First-principles data

* isolated As⁰–Se⁰ atom pair, lab energies for Se on stationary As, classical scattering off the repulsive wall of the lowest electronic state found: scalar-relativistic r²SCAN (remark: not checked against measurements) nuclear stopping cross section (at 205 eV) 416 eV Å², nuclear stopping cross section (at 616 eV) 769 eV Å², nuclear stopping cross section (at 2054 eV) 1430 eV Å², nuclear stopping cross section (at 6162 eV) 2230 eV Å²
* isolated V⁰–Ni⁰ atom pair, lab energies for V on stationary Ni, classical scattering off the repulsive wall of the lowest electronic state found: scalar-relativistic r²SCAN (remark: not checked against measurements) nuclear stopping cross section (at 187 eV) 278 eV Å², nuclear stopping cross section (at 560 eV) 520 eV Å², nuclear stopping cross section (at 1868 eV) 943 eV Å², nuclear stopping cross section (at 5604 eV) 1480 eV Å²
* isolated Sc⁰–Ga⁰ atom pair, lab energies for Ga on stationary Sc, classical scattering off the repulsive wall of the lowest electronic state found: scalar-relativistic r²SCAN (remark: not checked against measurements) nuclear stopping cross section (at 255 eV) 442 eV Å², nuclear stopping cross section (at 765 eV) 774 eV Å², nuclear stopping cross section (at 2551 eV) 1300 eV Å², nuclear stopping cross section (at 7653 eV) 1990 eV Å²
* isolated Cu⁰–Hf⁰ atom pair, lab energies for Hf on stationary Cu, classical scattering off the repulsive wall of the lowest electronic state found: scalar-relativistic r²SCAN (remark: not checked against measurements) nuclear stopping cross section (at 381 eV) 603 eV Å², nuclear stopping cross section (at 1143 eV) 1180 eV Å², nuclear stopping cross section (at 3809 eV) 2300 eV Å², nuclear stopping cross section (at 11426 eV) 3900 eV Å²
* an isolated pair of neutral Ba and W atoms, lowest electronic state found, classical scattering by the repulsive part of the potential, Ba striking W at rest, by laboratory energy: scalar-relativistic r²SCAN (remark: not checked against measurements) nuclear stopping cross section (at 175 eV) 491 eV Å², nuclear stopping cross section (at 524 eV) 966 eV Å², nuclear stopping cross section (at 1747 eV) 1860 eV Å², nuclear stopping cross section (at 5241 eV) 3140 eV Å²
* isolated Fe⁰–Co⁰ atom pair, lab energies for Co on stationary Fe, classical scattering off the repulsive wall of the lowest electronic state found: scalar-relativistic r²SCAN (remark: not checked against measurements) nuclear stopping cross section (at 206 eV) 304 eV Å², nuclear stopping cross section (at 617 eV) 578 eV Å², nuclear stopping cross section (at 2055 eV) 1060 eV Å², nuclear stopping cross section (at 6166 eV) 1690 eV Å²
* isolated K⁰–Co⁰ atom pair, lab energies for Co on stationary K, classical scattering off the repulsive wall of the lowest electronic state found: scalar-relativistic r²SCAN (remark: not checked against measurements) nuclear stopping cross section (at 251 eV) 358 eV Å², nuclear stopping cross section (at 752 eV) 649 eV Å², nuclear stopping cross section (at 2507 eV) 1170 eV Å², nuclear stopping cross section (at 7522 eV) 1690 eV Å²
* an isolated pair of neutral As and Ba atoms, lowest electronic state found, classical scattering by the repulsive part of the potential, Ba striking As at rest, by laboratory energy: scalar-relativistic r²SCAN (remark: not checked against measurements) nuclear stopping cross section (at 283 eV) 683 eV Å², nuclear stopping cross section (at 850 eV) 1260 eV Å², nuclear stopping cross section (at 2833 eV) 2280 eV Å², nuclear stopping cross section (at 8499 eV) 3570 eV Å²